{"compound": "TaAgCu", "space_group": "P4/nmm, #129", "method": "DFT-PBEsol", "V/N [Å³/atom]": 15.3}